First-principles data

Formula  Symmetry  Case  Functional  Result
BeMgSe2  I-42d  -  r2SCAN  softest optical mode frequency at q = 0 (negative if unstable) 100.2 cm⁻¹; lattice thermal conductivity (κ_xx + κ_yy + κ_zz)/3 at 300 K 18.46 W/m·K; κ_L (⊥ c, 300 K) 19.18 W/m·K; lattice thermal conductivity κ_L along c at 300 K 17.03 W/m·K; directionally averaged lattice thermal conductivity at 300 K without isotope scattering 20.26 W/m·K
Pb6S5  C2/m, No. 12  +1% (001) biaxial strain  PBEsol  softest optical mode frequency at q = 0 (negative if unstable) 28.48 cm⁻¹
Ba2SrSc  P4mm, No. 99  -  optB88-vdW  softest optical mode frequency at q = 0 (negative if unstable) 46.75 cm⁻¹
Pd3Sn2S2  R-3m, No. 166  -  PET-OMat-S (machine-learned potential)  softest optical mode frequency at q = 0 (negative if unstable) 36.15 cm⁻¹
Nb2Pd3  Immm, No. 71  -  SevenNet-0 (machine-learned potential)  softest optical mode frequency at q = 0 (negative if unstable) 60.54 cm⁻¹
Ga4SnBi2Se  I-42m, No. 121  lattice parameters set to Ga4SnSb2Se values  LDA  softest optical mode frequency at q = 0 (negative if unstable) 35.52 cm⁻¹
TiPdCoGa  F-43m  -  PBEsol  softest optical mode frequency at q = 0 (negative if unstable) 111.6 cm⁻¹
Lu4S3O4  Amm2  -  SevenNet-0+D3(BJ) (machine-learned potential)  softest optical mode frequency at q = 0 (negative if unstable) 62.25 cm⁻¹
Cs2SeI4  I4/mmm, No. 139  +2.4% (001) biaxial strain  r2SCAN  softest optical mode frequency at q = 0 (negative if unstable) 17.13 cm⁻¹; relative permittivity ε_r (electronic contribution, averaged over directions) 3.420; zero-frequency electronic refractive index (directional average) 1.849
YZrBi  I4/mmm, No. 139  -  r2SCAN  softest optical mode frequency at q = 0 (negative if unstable) 64.15 cm⁻¹
KMgCuS2  P2/c, No. 13  under an applied pressure of 1.5 GPa  HISS  softest optical mode frequency at q = 0 (negative if unstable) 57.29 cm⁻¹
ordered MgS0.8Te0.2  I-4m2, No. 119  -1% (001) biaxial strain  r²SCAN+D3(BJ)-ATM  softest optical mode frequency at q = 0 (negative if unstable) 51.54 cm⁻¹; relative permittivity ε_r (electronic contribution, averaged over directions) 4.088; zero-frequency electronic refractive index (directional average) 2.022; double refraction (n_e − n_o) -0.002